We ran MS-B86bl on Sn substituting for Si in ZrNi2Si2 (space group I4/mmm) (1 in 10) and found that its DOS within ~0.4 eV of EF is 0.584 states/eV per atom.